Simulation summary

- Li₂SiO₃ in Ama2, No. 40: r²SCAN+rVV10 net magnetic moment μ 0.0 μB per atom
- SnF₂ in Pbcn, No. 60: r²SCAN net magnetic moment μ 0.0 μB per atom
- Sr2Ca3In2N3 in Cmmm: r²SCAN+rVV10 (remark: the magnetic order is undecided) largest atomic magnetic moment 0.22 μB, magnetisation μ_0M 0.00 T, absolute value of the spin polarization at E_F 0.0 %, magnetic energy difference ΔE = E_other − E_FM (lowest-energy other order) -1 meV per magnetic atom
- ScRhSb in F-43m, No. 216: GGA-PBEsol atomic volume 20 A^3/atom
- RbGaSe₂ in C2/c, No. 15, start: r²SCAN: GW (G0W0@r²SCAN) calculated band gap 4.1 eV
- SrPb₃ in Pm-3m, No. 221: r²SCAN formation enthalpy -0.4 eV/atom
- 4Hb-TaS₂, wavelength: 633, thickness: 10: r²SCAN+rVV10 plasma energy (minimum over polarisation directions) 0.96 eV, ω_p,mid/ω_p,max (principal values) 1, reflectivity R(λ = 633 nm) 29 %, localised surface plasmon Q factor (−ε_1/ε_2) for 633 nm light 0.00, lightness in CIE L*a*b* colour space 55, red–green coordinate a* 4
- Rh₂BeZn in P4/mmm, No. 123: GGA-PBEsol ρ(300 K) 8 uOhm cm
- Cs3AuTe2 in C2/c: r²SCAN+rVV10 shear elastic modulus 4.2 GPa, Young's modulus of elasticity 11.4 GPa
- CaRhGeH in P-6m2, No. 187: r²SCAN atomic volume 15 A^3/atom
- RbTlCl₂ in R-3m, No. 166: r²SCAN+rVV10 ρ 4.45 g/cm^3, cohesive energy (E_coh) 3.18 eV/atom
- Cr₂TcAlSi₅ in I4mm, No. 107: r²SCAN formation enthalpy -0.4 eV/atom